First-principles data

We ran DFT-r2SCAN on Y3Fe3Bi [P63/m] and found that its mean Bader basin volume (Y) is 19.0 Å³, its mean Bader basin volume (Fe) is 19.7 Å³ and its mean Bader basin volume (Bi) is 45.6 Å³.
We ran DFT-r2SCAN on LiPd₆Be₅ [Immm] and found that its mean Bader basin volume (Li) is 2.6 Å³, its mean Bader basin volume (Pd) is 19.9 Å³ and its mean Bader basin volume (Be) is 2.5 Å³.
We ran r2SCAN+rVV10 on K4GeSiSe6 [P1] and found that its mean Bader basin volume (K) is 22.3 Å³, its mean Bader basin volume (Ge) is 16.0 Å³, its mean Bader basin volume (Si) is 8.7 Å³ and its mean Bader basin volume (Se) is 41.7 Å³.
We ran DFT-r2SCAN on rubidium niobate (RbNbO₃) [P1̄] and found that its mean Bader basin volume (Rb) is 26.9 Å³, its mean Bader basin volume (Nb) is 9.5 Å³ and its mean Bader basin volume (O) is 16.6 Å³.